crystal, system, functional, remark, calculated slab Eg before the momentum kick [eV]
amorphous HfO₂ (6.7 OH per nm²) after substitution of F for OH at 3.3 per nm², "recoil ejection of F from the surface, kick along the outward normal to the F atom, which has 2 F-Hf bonds to the surface and lies 1.93 Å below the highest atom, 1.19 nm² cell at 0 K", DFT (r2SCAN), a learned potential made the glass; on a coarse k-mesh that may miss the band edges, 4.35